Calculated properties

Pt(111)/wz-Al0.67Sc0.33N(0001)/Pt(111) heterostructure under short-circuit conditions, 8 cation planes thick, ordered alloy with zigzag chains of the rarer cation, fcc Pt strained to fit the film, abrupt single-domain model, polarized from bottom to top, with one added N atom in the layer of cation plane 3 from the bottom, one per 55 Å², neutral cell, planes counted from the interface that the polarization points away from; r2SCAN+rVV10 (remark: not checked against measurements); out-of-plane polar cation-anion offset in cation plane 7: 0.50 Å; out-of-plane polar cation-anion offset in cation plane 8: 0.55 Å